First-principles data

formula, symmetry, system, theory, remark, result
tungsten disilicide (WSi2), I4/mmm, "Mo in solid solution, rich limits set by the pure elements or spontaneous vacancies, ignoring other compounds", RPBE on r2SCAN geometries, the same calculation in r2SCAN missed its lab check; may not be converged with the cell's size; this route is in doubt, "equilibrium activation energy of diffusion by W vacancies, from its most stable site (W-rich) 9.42 eV; equilibrium activation energy of diffusion by W vacancies, from its most stable site (Si-rich) 8.51 eV"
"NH2/NH-terminated amorphous Si3N4 (4.3 NH2/nm², 4.3 NH/nm²)", -, "reaction [C5H9O2]* + Mo(CO)6 → [C5H9O2]Mo(CO)5* + CO at a full inhibitor layer of pivalic acid (bound by tBuCOOH + NH2* → C5H9O2* + NH3; 3.4 per nm²), 1.16 nm² cell, gas at 10 Pa", transition-state theory on HSE06-D3(BJ)//r2SCAN+rVV10, "not checked against measurements; from a constrained structure, not a true saddle; its edge-sharing tetrahedra may be unusually reactive; one patch of a glass that a learned potential made; the slab has a lower form; with estimated vibrations", Arrhenius activation energy of the reaction from the adsorbed state (250 °C) 1.82 eV; log10 of the rate constant of the reaction from the adsorbed state in s⁻¹ (250 °C) -5.3; log10 of the reverse rate constant in s⁻¹ (250 °C) 12.5; log10 of the reaction probability per collision (250 °C) -19.0
monoclinic HfO2 (P21/c), -, "clamped to the polar phase's (001) plane at -3% biaxial strain, in its own lowest orientation", r2SCAN+rVV10, -, effective coordination number of Hf 6.6; mean bond length of Hf 2.099 Å; effective coordination number of O 3.4; mean bond length of O 2.098 Å
molybdenum disilicide (MoSi2), I4/mmm, "C11b structure, in shear on (013) along [100], other stresses relaxed", r2SCAN meta-GGA, -, true shear stress (at 20% shear strain) 30.4 GPa; true shear stress (at 21% shear strain) 30.2 GPa; true shear stress (at 21.9% shear strain) 29.8 GPa; true shear stress (at 22.8% shear strain) 28.6 GPa; true shear stress (at 24.5% shear strain) 23.4 GPa
"2,2,6,6-tetramethyl-3,5-heptanedione (enol) adsorbed on amorphous SiO2 with 2.1 OSiMe3 and 2.1 OH per nm²", -, "coverage 0.69 per nm², intact", r2SCAN+rVV10, "not checked against measurements; distant slab atoms move, so it may depend on the cell's size; one small patch, and a learned potential made the glass; the surface is metastable, as it has a lower form; at best metastable, as a reacted form is lower in r2SCAN+rVV10", adsorption energy (negative if bound) -0.89 eV
"wz-AlN:Zn,Si with 16.7% Zn and 16.7% Si as percentages of all cation sites", -, "(0001) film at -3% biaxial strain, one quasi-random Al32Zn8Si8N48 cell, single domain", r2SCAN meta-GGA, the same calculation in r2SCAN+rVV10 missed its lab check, "piezoelectric constant d33,f of a clamped film (along its normal) 1.50 pm/V"
amorphous In-Ga mixed oxide with a molar In-to-Ga ratio of 3:1, -, "In atom (bonded to 6 O at 2.07 to 2.39 Å), defect-free, quenched sample 1", HSE06 on r2SCAN geometries, "such values missed their lab check, which had only other elements; a learned potential made the glass", quadrupole coupling C_Q of ¹¹⁵In -267 MHz
gas-phase insertion Pt(CH3)3Cp + SiH2 → Pt(SiH2CH3)(CH3)2Cp, -, -, ωB97X-D3(BJ), -, "Pt-C distance (broken bond, in the product) 3.43 Å; Pt-C Mayer bond order (broken bond, in the product) 0.00; Pt-Si distance (new bond in the product) 2.29 Å; Pt-Si Mayer bond order (new bond in the product) 0.94; Si-C distance (new bond in the product) 1.88 Å; Si-C Mayer bond order (new bond in the product) 1.10"
pair of neutral Na and Cd atoms in vacuum, -, "lowest electronic state found, the interaction energy over the bare nuclei's repulsion", scalar-relativistic r2SCAN, not checked against measurements, screening function (3 Å apart) -5.97e-05
the gas-phase dissociation Au(NH3) → Au + NH3, -, -, r2SCAN-D4//ωB97X-D3(BJ), not checked against measurements, bond dissociation energy at 0 K 0.73 eV
zinc sulfide (ZnS), F-43m, "APB on (110), after sliding sideways from the ideal structure, under 3% compressive strain along the plane's normal, counting the work against that constant stress, repeated every 30 Å", TASK on r2SCAN geometries, not checked against measurements, computed band gap narrowing 2.273 eV; valence band edge relative to the perfect crystal's 1.159 eV; conduction band edge relative to the perfect crystal's -1.114 eV
L1_2-type Al3Zr(111) slab with one F atom adsorbed in each surface supercell, -, 116 Å² surface cell, r2SCAN meta-GGA, not checked against measurements; a wider cell would probably scatter more, fraction of reflected electrons that keep their in-plane wavevector 0.81; fraction of electrons reflected into another band 0.23
intermediate in the aqueous cleavage of the Si-O bond of SiH(SiH3)2-OH (a cluster model of silicon) by HF, -, "3 further explicit waters, etchant at 1 mol/L, associative path; at this point: adduct", ωB97M-V/SMD//B3LYP-D4, -, Si-O Wiberg bond order (bond to the leaving group) 0.42; intrinsic atomic orbital charge on the central Si 0.77 e; intrinsic atomic orbital charge on the leaving O -0.85 e; Si-F Wiberg bond order (new bond) 0.41
diamond cubic Si, Fd-3m, "interstitial Tc, charge -1, spin 1, about Td symmetry, nucleus: Si with 4 Si at 2.35 to 2.36 Å, 4.49 Å from the atom with the most spin, mean of 12 alike", r2SCAN on HSE06 geometries, sensitive to the k-mesh, net spin on the atom (in its Voronoi cell) 0.011 electrons
gas-phase dissociation ZrCpH3 → ZrH3 + Cp, -, -, PBE0-D3(BJ)//ωB97X-D3(BJ), not checked against measurements, bond dissociation energy at 0 K 4.62 eV
Cu-Al compound CuAl, C2/m, "substitutional Ni on the Al site, the 4i Al site whose nearest neighbor is Cu at 2.50 Å, cell with β = 125°", r2SCAN + defect scattering theory, not checked against measurements, residual resistivity in the dilute limit (averaged over directions) 8.65 μΩ cm per at.%; residual resistivity in the dilute limit (along a) 10.4 μΩ cm per at.%; residual resistivity in the dilute limit (along b) 6.80 μΩ cm per at.%; residual resistivity in the dilute limit (along c) 8.20 μΩ cm per at.%